First-principles data

formula & space group & system & theory & remark & result \\
\hline
B diffusion along the Σ9 (221)[1-10] symmetric tilt grain boundary in fcc Ir & - & - & RPBE & the same calculation in r2SCAN missed its lab check & activation energy including any defect formation (along [1-10]) 0.28 eV; activation energy including any defect formation (along [11-4]) 3.06 eV; activation energy in the easiest direction minus the bulk's -1.98 eV; activation energy in the easiest direction minus the bulk's, plus the segregation energy -3.54 eV \\
gas-phase silylation Cu(dmap)2 + SiH2Cl2 → Cu(SiHCl2)(dmap) + Hdmap & - & Hdmap: 1-dimethylamino-2-propanol, dmap: 1-dimethylamino-2-propoxide & ωB97M-V//ωB97X-D3(BJ) & not checked against measurements & transition-state enthalpy at 298 K (relative to the separated reactants, doublet path, step 1 of 2) 35.0 kJ/mol \\
ZrSSe (S-Zr-Se upward) stacked on GaSe in the AbbA BcA configuration & - & sites lettered from the bottom, anions in capitals, strained to a common lattice & HSE06 on r2SCAN+rVV10 geometries & not checked against measurements & calculated band gap 1.27 eV \\
aqueous oxidation of the Si-Si bond of SiH(OH)-SiH2 in the ring SiH(OH)(SiH2)5 (a cluster model of amorphous silicon) by HO2⁻ & - & 3 further explicit waters, etchant at 1 mol/L, multistep oxidation & PBE0-D3(BJ)/SMD//B3LYP-D4 & this method missed its lab check & Gibbs energy barrier at 25 °C (largest rise from the reactants or any minimum reached first) 41.4 kJ/mol; log10 of the Eyring rate per bond in s⁻¹ (25 °C, 1 mol/L of etchant) 5.5 \\
wurtzite Al$_{0.67}$Sc$_{0.33}$N(0001) capacitor with short-circuited Mo(110) electrodes & - & 8 cation planes thick, ordered alloy with zigzag chains of the rarer cation, at +1% biaxial strain, bcc Mo strained to fit the film, abrupt single-domain model, at the interface that the polarization points away from & r2SCAN+rVV10 & not checked against measurements & areal density of contacts from the film's Sc to the electrode's Mo 14.2 per nm²; shortest length of contacts from the film's Sc to the electrode's Mo 2.71 Å; mean length of contacts from the film's Sc to the electrode's Mo 3.22 Å \\
monoclinic HfO2 & P21/c & N on O's site next to Sr on Hf's site, charge +2, spin 1/2, on the O site with 3 Hf at a mean 2.08 Å, about C1 symmetry, nucleus: Sr with 7 O at 2.27 to 3.03 Å and 1 N at 2.99 Å, part of the defect, 2.99 Å from the atom with the most spin & DFT-HSE06 & - & quadrupole coupling eQVzz/h of ⁸⁷Sr 135 MHz; field-gradient asymmetry η 0.74; net spin on the atom (in its Voronoi cell) 0.001 electrons \\
amorphous multicomponent oxide with In, Ga and Zn cations in a mole ratio of 2:1:2 & - & O atom (bonded to 3 In and 1 Zn; 2.87 Å from the defect) at interstitial H (charge -1; as a hydroxyl; nearest metals Zn at 2.5 Å, In at 2.8 Å, In at 3.0 Å, In at 3.1 Å and Zn at 3.2 Å) & LAK on r2SCAN geometries & such values missed their lab check; a learned potential made the glass; metals trap two of the electrons, and in HSE06 such forms are almost never as stable as charge +1; the sign means little, as η is near 1 & quadrupole coupling C_Q of ¹⁷O -2.73 MHz \\
MoF$_6$ adsorbed on Mo(110) already carrying 10.7 O adatoms per square nanometre & - & 1.12 nm² cell & r2SCAN+rVV10//rev-vdW-DF2 & the same calculation in rev-vdW-DF2 missed its lab check on clean surfaces; the layer rearranges into a higher form than its reference, and a lower one may exist; an adsorbed state may be short-lived; the layer has a lower arrangement that the search missed & adsorption energy (negative if bound) -2.13 eV; change in adsorption energy from the clean surface (positive if weaker) 1.24 eV \\
bare Cu(111) & - & surface Cu atom (bonded to 9 Cu, and to Al of the adsorbate; level with the adsorbate-free surface's top heavy atom; one of 2 alike) beside the adsorbed product of the step AlHMe2 → AlMe2* + H*, coverage 1.14 per nm² & r2SCAN+rVV10 & the product may have lower forms & shortest bond length Cu-Cu 2.49 Å; longest bond length Cu-Cu 2.56 Å; bond length Cu-Al (to the adsorbate) 2.64 Å \\
the gas-phase ligand exchange PtH(CH3)(CO)2 + BH3 → PtH2(CO)2 + BH2CH3 & - & - & PW6B95-D3(BJ)//ωB97X-D3(BJ) & not checked against measurements & reaction enthalpy at 298 K -65.1 kJ/mol \\
rutile titanium(IV) oxide & - & Ir incorporated on the Ti sublattice, net spin 0 μB at charge -1 and 1 μB at charge -2 & HSE06 + one-dimensional multiphonon theory & depends on the cell's size; from an extrapolated curve; such values missed their lab check badly, and real capture can be far faster & direct multiphonon capture cross-section at 300 K (electron capture at charge -1) 4.9e-16 cm²; direct multiphonon capture cross-section at 150 K (electron capture at charge -1) 3.4e-16 cm²; direct multiphonon capture cross-section at 450 K (electron capture at charge -1) 5.9e-16 cm²; direct multiphonon capture coefficient at 300 K (electron capture at charge -1) 6.1e-09 cm³/s; activation energy of the capture cross-section near 300 K (electron capture at charge -1) 0.01 eV \\
the product complex of the gas-phase ligand exchange Ta(CH3O)5 + Si2H6 → TaH(CH3O)4 + CH3OSiH2SiH3 & - & singlet & PBE0-D3(BJ)//ωB97X-D3(BJ) & not checked against measurements & enthalpy at 298 K relative to the separated reactants -0.1 kJ/mol \\
amorphous In-Zn-O with In:Zn = 2:1 & - & In atom (bonded to 5 O; to 6 O without the defect; 2.86 Å from the defect) at interstitial H (charge +1; as a hydroxyl; nearest metals Zn at 2.4 Å, In at 2.8 Å, In at 2.8 Å, In at 2.9 Å and In at 3.2 Å) & LAK on r2SCAN geometries & such values missed their lab check, which had only other elements; a learned potential made the glass & quadrupole coupling C_Q of ¹¹⁵In -267 MHz \\
the reaction Ru(Me-amd)2(CO)2* → Ru(Me-amd)(CO)2* + Me-amd* on Ru(10-15) precovered with 5.9 Al per nm² & - & 1.69 nm² cell, Me-amd: N,N'-dimethylacetamidinate & rev-vdW-DF2 & this method missed its lab check on clean surfaces' barriers; DFT didn't follow the whole path & activation barrier from the adsorbed reactant 0.06 eV; energy of the transition state relative to the gas-phase reactant -4.10 eV \\
zircon-type ZrSiO$_4$ & - & P incorporated on the Si sublattice paired with N incorporated on the O sublattice, charge 0, atom: N with 1 P at 1.56 Å and 2 Zr at 2.12 to 2.23 Å, part of the defect & DFT-r2SCAN & - & Bader charge of N (ground state) -1.90 e \\
cerium-doped, cation-deficient Zn$_{0.67}$Mg$_{0.33}$O, hexagonal BN-like polymorph with planarity enforced, 2.08% dopant and 2.08% compensating vacancies on cation sites & - & stress-free, one quasi-random Zn30Mg16CeO48 cell & HSE06 on r2SCAN+rVV10 geometries & not checked against measurements & energy relative to the wurtzite phase 73.8 meV per formula unit \\